We ran DFT (r2SCAN) on the (100) surface of Mo2C (space group Pbcn) (ζ-Fe2N-type structure, axes a < c < b, 18.9 Å slab, relaxed in the 1×1 cell, a cut that shares one atomic plane's atoms between the two sides, with C outermost on both sides, for the Mo atom 1.05 Å below the outermost atom) and found that its outward relaxation relative to the bulk-terminated position is -0.14 Å, its lateral displacement relative to the bulk-terminated position is 0.16 Å, its partial charge from Bader analysis is 0.62 e and its d_min(Mo-C) is 1.969 Å.
When the step along [01-1] (that of faces tilted towards (111)) on the (211) surface of W (space group Im-3m) (unreconstructed, one layer high, from the vicinal (433) surface with terraces 6.4 Å wide, for the W atom with 10 neighbours within 3.28 Å) is calculated with DFT-PBEsol, the z − z_bulk (z along the outward normal of the vicinal surface) is -0.07 Å, the mean bond strain with respect to the bulk crystal is -1.8 % and the mean energy of the filled d states (EF set to zero) is -2.61 eV.
We ran DFT (r2SCAN) on a (1 1 0) slab of TiSi (space group Pnma) (FeB-type structure, axes b < c < a, 15.9 Å slab, relaxed in the 1×1 cell, cut between atomic planes 0.47 Å apart, with Ti outermost on both sides, for the outermost Ti atom) and found that its outward relaxation relative to the bulk-terminated position is -0.28 Å, its lateral displacement relative to the bulk-terminated position is 0.14 Å, its partial charge from Bader analysis is 1.16 e and its d_min(Ti-Si) is 2.467 Å.